Computed values

compound  symmetry  theory  remark  formation energy from the elements [eV per atom]
GeIn2S2Te2  Imm2, #44  DFT (PBEsol)  -  -0.21
TiZrN2  P4/mmm, #123  PET-OMAD-S (machine-learned potential)  -  -1.89
NbFePb2O6  P4/mmm, #123  DFT (PBEsol)  -  -1.74
In3P2As  P3m1, #156  DFT (PBEsol)  -  -0.19
In2SeS  P6_3mc, #186  PBEsol+D3  -  -0.59
Rh3ScC  Pm-3m, #221  DFT (PBEsol)  doubtful  -0.54
NiIr2TaSi4  Pm, #6  PW91  doubtful: it includes the strain energy of another functional's geometry  -0.27
NiLa2O4  Fmmm, #69  DFT-LDA  doubtful: it includes the strain energy of another functional's geometry  -2.86